DFT results

bare amorphous InGaZnO4, one impact of a neutral 35 eV Ar atom, incident along the normal, on a line that passes 0.86 Å from O 2.0 Å below the top and 1.02 Å from Zn 2.0 Å below the top, slab at 0 K by r2SCAN molecular dynamics (remark: one trajectory, not a mean; a learned potential made the glass) → greatest depth of the Ar (below the host's highest atom, negative above it) 1.34 Å, closest approach of the projectile to any Ga atom 2.37 Å, closest approach of the projectile to any In atom 3.02 Å, closest approach of the projectile to any O atom 1.63 Å, closest approach of the projectile to any Zn atom 1.48 Å, greatest recoil energy of any of the slab's O atoms 6.16 eV
mixed Cl/F-terminated Si(100)-(2×1) made by exchanging 3.4 Cl per nm² for F on dimers fully capped with one Cl per dimer atom, one impact of a neutral 25 eV Ar atom, normal-incidence trajectory, lateral offset 1.55 Å from F (1.5 Å above top) and 1.89 Å from Si (at top), T = 0 K by r2SCAN molecular dynamics (remark: one trajectory, not a mean) → greatest depth of the Ar (below the host's highest atom, negative above it) 1.09 Å, closest approach of the projectile to any Cl atom 2.61 Å, closest approach of the projectile to any F atom 1.86 Å, closest approach of the projectile to any Si atom 1.87 Å, greatest recoil energy of any of the slab's Si atoms 3.00 eV, greatest recoil energy of any of the slab's Cl atoms 0.90 eV
α-quartz SiO2(0001) with 9.7 geminal silanols per nm² plus 2.8 HF per nm², one impact of a neutral 50 eV Ar atom, incident along the normal, on a line that passes 1.49 Å from H 2.4 Å above the top and 1.65 Å from O 1.6 Å above the top, slab at 0 K by r2SCAN molecular dynamics (remark: one trajectory, not a mean) → greatest depth of the Ar (below the host's highest atom, negative above it) 1.60 Å, closest approach of the projectile to any H atom 1.59 Å, closest approach of the projectile to any O atom 1.47 Å, closest approach of the projectile to any Si atom 2.60 Å